DFT results

[r²SCAN+rVV10] tetragonal (P42/nmc) Hf0.5Zr0.5O2 with Ba on 6.25% of the cation sites and Nb on 12.5% of the cation sites, stress-free, one quasi-random Hf13Zr13Nb4Ba2O64 cell (remark: the tetragonal cell is distorted, and is tetragonal only on average; the cell is held, and may deform if free): mean Z* of Nb = 6.10 e, mean Z* of Hf = 5.32 e, mean Z* of Zr = 5.38 e, mean Z* of Ba = 2.92 e, mean Z* of O = -2.65 e
[r²SCAN+rVV10 on r²SCAN geometries] tetragonal CuAu (#123), cleavage fracture on (111) planes, L1_0 structure, cleaved at an interlayer spacing of 2.23 Å, mixed Cu-Au termination on both surfaces (remark: not checked against measurements): relaxed W_sep (1×1 cell, total for the two surfaces) = 2.86 J m⁻², rigid W_sep (both faces together, unrelaxed) = 2.90 J m⁻², critical stress σc for rigid cleavage, estimated at the r²SCAN peak-stress opening = 18.3 GPa
[DFT (r2SCAN)] ScAl (Pm-3m), free-standing 1.18 nm thick (100) film, 7 atomic layers, both faces Al-terminated, 300 K, current along [011] (remark: not checked against measurements): ballistic Landauer conductance per unit width at μ − EF = -0.2 eV = 7.08 G₀/nm, ballistic Landauer conductance per unit width at μ − EF = -0.1 eV = 6.50 G₀/nm, ballistic Landauer conductance per unit width at μ − EF = +0.1 eV = 5.80 G₀/nm, ballistic Landauer conductance per unit width at μ − EF = +0.2 eV = 5.76 G₀/nm
[r²SCAN+rVV10//rev-vdW-DF2] CH2OH* on hfac-precovered Ru(0001) (1.3 hfac/nm²), 1.59 nm² cell, hfac: hexafluoroacetylacetonate (remark: the same calculation in rev-vdW-DF2 missed its lab check on clean surfaces; the clean surface's cell may differ in width): coverage-induced change in adsorption energy from the clean surface (positive if weaker) = -0.34 eV
[DFT (r2SCAN)] orthorhombic Si2CN4 (#41), C-site Re (ReC): Q_Bader(Re), q = -3 = 1.76 e
[DFT (r2SCAN)] amorphous In-Zn oxide (In:Zn = 1:1), O atom (bonded to 3 In at 2.11 to 2.13 Å), defect-free, quenched sample 5 (remark: such values missed their lab check; a learned potential made the glass): ¹⁷O NMR quadrupolar coupling parameter C_Q = 3.57 MHz, ηQ = 0.27
[DFT (r2SCAN)] amorphous In-Ga-Zn oxide (In:Ga:Zn = 10:1:1), In atom (bonded to 5 O; 3.58 Å from the defect) at an O vacancy (charge +2; the missing O was bonded to 2 In and 1 Zn; nearest metals Zn at 2.2 Å, In at 2.3 Å, In at 2.9 Å, Ga at 3.0 Å and In at 3.6 Å) (remark: not checked against measurements; a learned potential made the glass; without the cell's charged background, about 0.2 eV higher per unit of positive charge; with the core hole its sign may differ): In 1s BE shift (initial state only) vs. mean In BE of the defect-free film = -0.20 eV, defect-induced initial-state shift in the In 1s binding energy of the same atom = -0.13 eV
[PBEsol ΔSCF on r²SCAN+rVV10 geometries] dehydrated amorphous SiO2 with strained, exposed Si sites and 1.4 free OH/nm², N atom (bonded to 2 C and Zr; one of 3 alike) of intact adsorbed Zr(NEtMe)4, 0.69 nm⁻² coverage (remark: its lab check passed, but had no case like this; one small patch, and a learned potential made the glass; the surface is metastable, as it has a lower form; at best metastable, as a reacted form is lower): N 1s core-level binding energy (CLBE, from the surface's pre-adsorption vacuum level, aligned to one measured peak) = 403.38 eV
[RPBE on r²SCAN geometries] bare wurtzite ZnO(10-10), recoil ejection of Zn from the surface, kick 25° from the outward normal at a random open azimuth to the Zn atom, which has 3 Zn-O bonds to the surface and lies 0.34 Å below the highest atom, 1.34 nm² cell at 0 K (remark: not checked against measurements): energy cost of removing a neutral zinc atom with all atomic positions fixed = 4.79 eV
[HSE06 on r²SCAN geometries] gallium zinc oxide (amorphous, 1 Ga per 2 Zn), Zn atom (bonded to 4 O; 3.59 Å from the defect) at an O vacancy holding one H (charge -1; as H on metal; the missing O was bonded to 3 Ga; nearest metals Ga at 1.5 Å, Ga at 1.9 Å, Ga at 2.0 Å, Zn at 2.5 Å and Zn at 3.4 Å) (remark: such values missed their lab check; a learned potential made the glass; it may ionize in a larger cell; metals trap two of the electrons, and in HSE06 such forms are almost never as stable as charge +1; the sign means little, as η is near 1): ⁶⁷Zn quadrupolar coupling constant C_Q = 24.8 MHz
[PBEsol on rescaled r²SCAN geometries] tetragonal MoSi2 (#139), cleavage along a (001) plane doped with Mn at Mo sites, C11b structure, Mn sheet of 2.44 nm⁻² or 1 per 4 primitive surface cells, uncharged cell, fracture plane between atomic layers spaced 1.33 Å, Si outermost on each face (remark: not checked against measurements; may be of another magnetic state): change in rigid work of separation per Mn atom relative to the pure crystal = -0.38 eV, critical stress σc for rigid cleavage, estimated at the r²SCAN peak-stress opening = 35.0 GPa, relative change in maximum cleavage stress with respect to the pristine crystal, estimated at the separation where the r²SCAN traction peaks = -2.4 %
[r²SCAN+rVV10] amorphous AlOF, ligand transfer F* + CCl4 → Cl* + CFCl3, which hands Cl to a top Al atom (originally bonded to 4 F and 2 O), 1.39 nm² cell (remark: this method missed its lab check on barriers; a higher saddle may lie on the way; one site of one small amorphous model; the starting site has a lower form): Ea from the adsorbed state = 1.11 eV, transition state energy with respect to the separated reactants = 0.55 eV, reverse barrier from an intermediate = 0.12 eV